First-principles data

Crystal & Space group & Functional & Result & measured \\
\hline
GaGe2P & R3m & an optimally tuned hybrid with spin-orbit coupling & calculated band gap 1.09 eV & - \\
AgLi5Si2 & P-4m2 & DFT-r2SCAN & net moment 0.00 μB/atom & - \\
KAgBr2 & R-3m & DFT-r2SCAN & volume 29.3 Å³/atom & - \\
TiO5S & P4/n & r2SCAN+rVV10 & density 3.44 g/cm³; energy above competing phases 31 meV/atom; cohesive energy 5.41 eV/atom & TiO5S (orthorhombic, Pmn21): density 2.96 g/cm³ \\
InCu4Ca & F-43m & DFT-r2SCAN & energy of formation -0.18 eV/atom & - \\
Pb2SeBr2 & P-3m1 & DFT-HSE06 & calculated least direct gap 2.00 eV & - \\
zinc-blende GaP & F-43m & evGW0 & calculated band gap 2.47 eV & band gap 2.25 eV (zincblende, indirect) \\
AlLuF6 & R-3 & DFT-r2SCAN & static permittivity 5.4 & - \\